S substituting for C in 4H-silicon carbide (P6<sub>3</sub>mc) (4H polytype, charge +1, spin 1/2, on the hexagonal site of C, about Cs symmetry, nucleus: Si with 4 C at 1.88 to 1.89 Å, 2.71 Å from the atom with the most spin, mean of 2 alike) was studied in HSE06 (remark: rough, as it's sensitive to the k-mesh; the isotropic part lacks core polarization), where its isotropic hyperfine interaction with the ²⁹Si nucleus equals -19.1 MHz and its ²⁹Si anisotropic HFCC A<sub>aniso</sub> (A∥ = A<sub>iso</sub> + 2A_aniso) equals -1.54 MHz.